DFT results

At the r²SCAN+rVV10 level, an orthorhombic (Pca2_1) Hf₀.₅Zr₀.₅O₂(111) ferroelectric capacitor with Ru(0001) electrodes at zero bias (6 cation planes thick, ordered alloy, hcp Ru strained to fit the film, abrupt single-domain model, polarization counted from cubic fluorite, with Mo in place of all the outermost cations and 1 O added for each outermost cation at its top interface, polarized toward the top interface, at the interface that the polarization points away from) (remark: not checked against measurements; the film became distorted at an interface) shows an areal density of contacts from the film's Hf to the electrode's Ru of 15.5 per nm², a shortest length of contacts from the film's Hf to the electrode's Ru of 3.01 Å and a mean length of contacts from the film's Hf to the electrode's Ru of 3.43 Å.

According to DFT (PBEsol), Be substituting for Ti in TiN (remark: not checked against measurements) has a relaxation volume of -3.1 Å³, a slope of the formation energy with tensile biaxial strain in the (001) plane of 93 meV/% and a slope of the formation energy with tensile strain under uniaxial stress along [100] of 39 meV/%.

According to transition-state theory on r²SCAN+rVV10, the reaction GeCl2(g) → GeCl2* (addition to dangling bonds; the Ge atom bridges the two sites) at two bonded surface atoms (bare Ge and bare Ge) on Ge(110) with H termination away from the reaction site (A = 1.36 nm² per surface cell) (remark: this method missed its lab check on barriers; a barrierless path may exist; a lower path may exist) has a log10 of the rate constant of crossing the barrier in s⁻¹ (from the adsorbed state, 300 °C) of 10.6, a log10 of the rate constant of crossing the barrier in s⁻¹ (from the adsorbed state, 400 °C) of 10.9 and a log10 of the rate constant of crossing the barrier in s⁻¹ (from the adsorbed state, 500 °C) of 11.1.

At the r²SCAN on HSE06 geometries level, a substitutional Au impurity next to a substitutional Te impurity in Si (charge 0, spin 1/2, about Cs symmetry, nucleus: Si with 4 Si at 2.36 to 2.37 Å, 5.9 Å from the atom with the most spin, mean of 2 alike) (remark: the isotropic part lacks core polarization) shows an isotropic ²⁹Si hyperfine coupling a of -33.3 MHz and an axial ²⁹Si hyperfine coupling b (A∥ = a + 2b) of -4.41 MHz.

At the RPBE level, Cr at the Σ13 (431)[-111] symmetric tilt grain boundary in bcc Mo (one solute atom per 1.01 nm²) (remark: only its sign in r2SCAN was checked against measurements) shows a Rice-Wang change in the work of separation per solute atom (negative if embrittling) (solute at its most stable site on either fracture surface) of 0.31 eV.

According to DFT (r2SCAN), a threefold-coordinated Si defect (bonded to three Si) to which H is added, near the interface of HfSiO₄ on (001)-oriented Si (interface 2 (lower Si(001) face in contact with HfSiO₄), 0.6 Å into the Si) (remark: one site in one model; a lower structure may be missing; the same calculation in HSE06 missed its lab check) has a binding energy (positive if bound) relative to a free H atom (charge 0 before and after) of 3.47 eV, a binding energy (positive if bound) relative to a free H atom (Fermi level at the VBM of Si) of 3.47 eV, a binding energy (positive if bound) relative to a free H atom (Fermi level at mid-gap of Si) of 3.47 eV and a binding energy (positive if bound) relative to a free H atom (Fermi level at the CBM of Si) of 3.31 eV.

According to HSE06 on r²SCAN+rVV10 geometries, co-substituted antipolar Pbca-HfO₂ with Y at a cation fraction of 3.12% and H at an anion fraction of 1.56% (zero pressure, one Hf₃₁YO₆₃H SQS) (remark: not checked against measurements) has a computed band gap (counting any defect levels) of 5.93 eV.

At the r²SCAN+rVV10 level, wurtzite GaN co-doped with Ca (8.33% of cation sites) and Ti (8.33% of cation sites) (+2% biaxially strained (0001) film, disorder represented by a single Ga₄₀Ca₄Ti₄N₄₈ SQS, concerted polarization flip through the flat-layered hexagonal structure) (remark: not checked against measurements) shows a switching barrier of 358.7 meV per formula unit, an energy of the reversed state relative to the start, with the dopants left in place of 9.6 meV per formula unit and a spontaneous polarization (half the charge switched along c) of 119.8 μC/cm².

At the r²SCAN+rVV10 level, the reaction Si-O + H2 → Si-H + H-O of one molecule with one Si-O bond in Si₄O₅N₂ (amorphous) (one reaction site chosen for its low-lying saddle point, scissile bond 1.69 Å, target Si with a first shell of 3 N and 1 O, leaving O shared by 2 Si at an angle of 94°) (remark: this method missed its lab check on reaction energies; a learned potential made the glass) shows a free energy of reaction (each gas at 1 bar, 25 °C) of 0.49 eV, a free energy of reaction (each gas at 1 bar, 400 °C) of 0.95 eV and a free energy of reaction (each gas at 1 bar, 900 °C) of 1.57 eV.

According to TASK on r²SCAN+rVV10 geometries, a short-circuited Mo(110)/wurtzite Al₀.₆₇Sc₀.₃₃N(0001)/Mo(110) capacitor (8 cation planes thick, ordered alloy with zigzag chains of the rarer cation, bcc Mo strained to fit the film, single domain, with 1/3 F added for each outermost cation at its top interface, polarized away from the top interface) (remark: the same calculation in HSE06 missed its lab check; an interface reacted) has an electron barrier (interface that the polarization points away from) of 1.43 eV, an electron barrier (interface that the polarization points toward) of 1.75 eV, a hole barrier (interface that the polarization points away from) of 2.46 eV and a hole barrier (interface that the polarization points toward) of 2.15 eV.

According to RPBE on r²SCAN+rVV10 geometries, one V atom on free-standing monolayer 1T-TiS2 with two S vacancies, one in each face and as close as they can be (remark: the same calculation in r2SCAN+rVV10 missed its lab check; the empty opening is metastable) has an energy relative to the free atom (at the transition state for passing through) of -2.83 eV and an energy relative to an adatom on the pristine sheet (at the transition state for passing through) of 1.58 eV.

At the DFT (r2SCAN) level, an Cl atom replacing Si at the coincident-lattice interface between tetragonal MoSi₂(110) and the O-terminated (0001) face of α-quartz SiO₂ (on the most open Si position, 1 solute per 1.59 nm², 9:7 surface-cell ratio, 19° in-plane rotation, SiO₂ under 4.4% and 4% strain) (remark: not checked against measurements; an idealized interface, with no sites tried inside the SiO2; the partner has distorted; the solute relaxes over 1 Å off that site) shows a segregation energy from a substitutional site in bulk MoSi2 (negative if bound) of -3.83 eV.